Computed values

At the r2SCAN level, Co5LuP3 [Pnma, #62] shows a Vzz at the Lu nucleus of -4.08 ×10²¹ V/m², an EFG asymmetry parameter η at the Lu site of 0.89, a magnitude of e²qQ/h at the Lu site of 344 MHz and a highest ν_NQR(Lu) of 67.4 MHz.
According to r2SCAN+rVV10, Bi4Mg3Sr2 [Cmce, #64] has a heat of formation of -0.69 eV per atom.